MnBr₂ (P3̄m1) by r2SCAN+U+rVV10 shifted to the HSE06 gap → RI (long-wavelength limit) 1.95, high-frequency relative permittivity 3.81, refractive index at 589 nm 2.00, long-wavelength birefringence 0.043, Δn at 589 nm 0.048, Abbe value 30
Rb₃Y₂NpSe₆ (C2/m) by r2SCAN+rVV10 shifted to the HSE06 gap → RI (long-wavelength limit) 2.24, high-frequency relative permittivity 5.03, refractive index at 589 nm 2.43, long-wavelength birefringence 0.164, Δn at 589 nm 0.329, E_onset (direct absorption, α = 1/μm) 2.29 eV
ZnSb₄(NH₃)₆S₇ (P1̄) by r2SCAN+rVV10 shifted to the HSE06 gap → RI (long-wavelength limit) 2.37, high-frequency relative permittivity 5.59, refractive index at 589 nm 2.60, long-wavelength birefringence 0.147, Δn at 589 nm 0.228, E_onset (direct absorption, α = 1/μm) 2.63 eV
Ho(TeO₃)Cl (Pnma) by r2SCAN shifted to the HSE06 gap → RI (long-wavelength limit) 1.85, high-frequency relative permittivity 3.43, refractive index at 589 nm 1.89, long-wavelength birefringence 0.088, Δn at 589 nm 0.098, Abbe value 34
RbKCeCl₆ (P3̄1c) by r2SCAN+rVV10 shifted to the HSE06 gap → RI (long-wavelength limit) 1.67, high-frequency relative permittivity 2.79, refractive index at 589 nm 1.72, long-wavelength birefringence 0.015, Δn at 589 nm 0.016, Abbe value 14
RbAsS3 (P21) by r2SCAN+rVV10 shifted to the HSE06 gap → RI (long-wavelength limit) 2.30, high-frequency relative permittivity 5.28, refractive index at 589 nm 2.48, long-wavelength birefringence 0.298, Δn at 589 nm 0.425, E_onset (direct absorption, α = 1/μm) 2.76 eV
C10H17N3O5 (P-1) by r2SCAN+rVV10 shifted to the HSE06 gap → RI (long-wavelength limit) 1.66, high-frequency relative permittivity 2.75, refractive index at 589 nm 1.68, long-wavelength birefringence 0.182, Δn at 589 nm 0.201, Abbe value 35
BaCe2FeS5 (I4/mcm) by r2SCAN shifted to the HSE06 gap → RI (long-wavelength limit) 2.61, high-frequency relative permittivity 6.80, refractive index at 589 nm 3.16, long-wavelength birefringence 0.259, Δn at 589 nm 0.840, E_onset (direct absorption, α = 1/μm) 2.28 eV